{"compound": "HfTe4", "space_group": "P4/mcc", "method": "r²SCAN", "volume [Å³ per atom]": 32.3}
{"compound": "Br2CaH2O2Pb(010) surface", "space_group": "Cm", "system": "t_film = 9.7 Å", "method": "HSEsol", "calculated band gap [eV]": 3.90}
{"compound": "ScAl4As3Se3", "space_group": "Pmm2", "method": "r²SCAN", "remark": "doubtful", "hole mass (harmonic mean over directions) [m_e]": 0.994}
{"compound": "Al2Cu3ScSe8Si", "space_group": "P-4", "method": "r²SCAN", "remark": "doubtful", "electron effective mass [electron masses]": 0.46}
{"compound": "Ti4O5", "space_group": "I4/m", "system": "(001) surface, 6.2 Å film", "method": "r²SCAN", "mean distance to the nearest neighbour [Å]": 1.998, "distance between the film's outermost nuclei [Å]": 4.676, "shortest distance between two atoms [Å]": 1.942}
{"compound": "cadmium indate", "space_group": "I41/amd", "system": "W on the Cd site, 1 of 4 replaced", "method": "HSE06", "remark": "doubtful: it includes the strain energy of another functional's geometry", "substitution energy [eV]": 3.34}
{"compound": "EuP2Ru2", "space_group": "I4/mmm", "system": "Cu on the Ru site, 1 of 10 replaced", "method": "r²SCAN", "remark": "doubtful: it relaxed to a cell whose proportions differ from the given one's by over 8%", "density of states within about 0.4 eV of the Fermi level [states/eV per atom]": 0.970, "spin polarisation near the Fermi level [%]": 62.29, "net spin moment of the cell [μB]": 34.96, "largest spin moment on one atom [μB]": 6.870}
{"compound": "Zr4V2C3N3", "space_group": "P3m1", "system": "Mn substituting for V (next to 3 C and 3 N), 1 in 6", "method": "HSE06", "remark": "doubtful", "net spin moment of the cell [μB]": 1.383, "largest spin moment on one atom [μB]": 3.400}